Calculated properties

* C16 CuAl2, fluorine interstitial defect (F_i): r2SCAN binding energy of one added F atom 3.25 eV, volume that one added F atom takes up 12.7 Å³, change of the cell's net moment with one F atom added 0.00 μB